DFT results

- Pd5CuCd4 (P4/mmm), +1.5% uniaxial strain along [110]: DFT (PBEsol) density of states within about 0.2 eV of the Fermi level 0.271 states/eV per atom, energy relative to the unstrained cell 1.122 meV/atom, uniaxial stress, positive in tension 1.663 GPa
- PtPdGeSi (Pm), +1% uniaxial strain along [001]: r2SCAN meta-GGA density of states within about 0.2 eV of the Fermi level 0.253 states/eV per atom, energy relative to the unstrained cell 0.749 meV/atom, uniaxial stress, positive in tension 1.416 GPa